Simulation summary

With DFT-LDA, we obtain for CrAlF6 [P-31c] a largest local magnetic moment (spin contribution) of 2.950 μB.

With r2SCAN+D3(BJ), we obtain for a 2D form of VSn2Se6 [C2/m] (2 layers) a largest local magnetic moment (spin contribution) of 1.327 μB.

Calculations on the (001) surface of layered perovskite potassium tetrafluoronickelate(II) (19.4 Å film) with r2SCAN+rVV10 (remark: not the ground state) yield a largest local magnetic moment (spin contribution) of 1.726 μB.

Calculations on RbAmO2F2 [R-3m] with r2SCAN meta-GGA yield a largest local magnetic moment (spin contribution) of 3.530 μB.

With r2SCAN+D4, we obtain for neutral Va(Tl) in Fr2NaTlF6 [Fm-3m] (40-atom cell) (remark: doubtful: the cell's symmetry or starting geometry may have kept it from a lower structure) a largest local magnetic moment (spin contribution) of 0.356 μB.

Calculations on TiNb2Mn3 [P4/mmm] with DFT-LDA (remark: doubtful) yield a largest local magnetic moment (spin contribution) of 0.000 μB.

With DFT-LDA, we obtain for RbTiSe2 [C2/c] a largest local magnetic moment (spin contribution) of 1.116 μB.

With HSE06 hybrid DFT, we obtain for the NdTlS2 (11-20) surface [R-3m] (4.1 Å film) a largest local magnetic moment (spin contribution) of 2.852 μB.

Calculations on a 2D form of NbMoS3Se [Cm] (1 layer) with TM yield a largest local magnetic moment (spin contribution) of 0.000 μB.

Calculations on a sheet of MnS6F2 [C2/m] (1 layer) with rVV10 (remark: not the ground state) yield a largest local magnetic moment (spin contribution) of 4.287 μB.

With HSE12s, we obtain for MnCu3N [Pm-3m] a largest local magnetic moment (spin contribution) of 4.566 μB.

With HSE06 hybrid DFT, we obtain for TiAlBr2Cl4 [P-1] a largest local magnetic moment (spin contribution) of 0.885 μB.